First-principles data

## Zn3Sn2ON4 [Cmc21]
r²SCAN results
crystal density: 6.36 g/cm^3
energy above the convex hull of competing phases: 36 meV/atom
E_coh per atom: 3.66 eV atom⁻¹
electronic density of states at the Fermi level N(E_F): 0.02 per eV per atom

## O3-cobalt(IV) oxide
r²SCAN results
remark: the magnetic order is undecided
maximum on-site magnetic moment: 0.87 μB
net magnetization: 0.00 T

## tetragonal F₇HfRb₃ [P4/mbm]
r²SCAN results
crystal density: 4.56 g/cm^3
energy above the convex hull of competing phases: 25 meV/atom
E_coh per atom: 4.87 eV atom⁻¹

## KLiCd3S4 [R3m]
HSEsol results
V/N: 24 Å^3/atom

## tetragonal CrKS [P4/nmm]
HSE results
calculated minimum direct band gap: 0.43 eV

## Mg2C3 [Pnnm]
AFQMC on cohesion (against r²SCAN) results
auxiliary-field quantum Monte Carlo correction to the cohesive energy: -0.13 eV atom⁻¹

## cubic F₆PuSr [Fm3̄m]
r²SCAN results
remark: the magnetic order is undecided
magnetization M: 0.5 μB per atom

## orthorhombic Ge₂O₅Sr [Cmce]
HSE results
magnetization M: 0.0 μB per atom

## perovskite calcium titanium trioxide [Pnma]
G₀W₀@r²SCAN, before the exciton results
calculated G₀W₀ quasiparticle gap (excitonic effects neglected): 4.24 eV

## La2Be2O5 [C2/c]
r²SCAN results
G-modulus: 82 GPa
elastic modulus: 210 GPa

## beta-bismuth(I) iodide, gap: HSE06, wavelength: 589, thickness: 500
r²SCAN+D4 with independent particles and HSE06's gap, at 589 nm results
refractive index n (λ = 589 nm): 3.69
Δn at 589 nm: 0.263

## monoclinic bismuth(III) chloride [P2₁/c]
HSE06 with spin-orbit coupling results
calculated E_gap: 3.4 eV

## tetragonal antimony(III) oxide fluoride [P4/nmm]
GGA-PBE results
ΔE_f: -1.7 eV atom⁻¹

## tetragonal Br₆RaTh [P4₂/mcm]
HSE results
calculated E_gap: 4.9 eV

## tetragonal GeN₄U₃ [P4/mmm]
r²SCAN results
remark: the magnetic order is undecided
magnetization M: 0.0 μB per atom

## Sc2NiSi2 [P4/mbm]
r²SCAN results
magnetization M: 0.0 μB per atom

## trigonal In₇Na₂Ni₃ [P3̄m1]
r²SCAN results
V/N: 22 Å^3/atom

## monoclinic Au₄Hg₂S₃Se [P2₁]
r²SCAN+rVV10 results
calculated minimum direct band gap: 1.48 eV

## elpasolite Rb2KGaF6 [Fm-3m]
r²SCAN results
ΔE_f: -3.1 eV atom⁻¹

## triclinic cadmium pyrosulfate [P1̄]
r²SCAN results
crystal density: 3.24 g/cm^3
energy above the convex hull of competing phases: 9 meV/atom
E_coh per atom: 4.09 eV atom⁻¹

## monoclinic Cl₆Cs₃Sc [P2₁/c]
r²SCAN+rVV10 results
magnetization M: 0.0 μB per atom

## BaLaDyMgSeS4 [Cmc21]
GGA-PBE results
remark: 4f moments left out
magnetization M: 0.0 μB per atom

## orthorhombic EuGa₂Pd [Cmcm]
r²SCAN results
magnetization M: 1.8 μB per atom

## monoclinic B₂KO₆V [Cm]
r²SCAN results
calculated E_gap: 2.7 eV